DFT results

Within DFT (PBEsol), a (001)-oriented Nb3RuPtB4 surface [No. 59] is found to have a work function of 5.3 eV.
Na$_{3}$Mg$_{4}$CdOF$_{11}$(101) surface [Pm] was studied in r2SCAN+rVV10, where its surface energy equals 0.9 J/m2.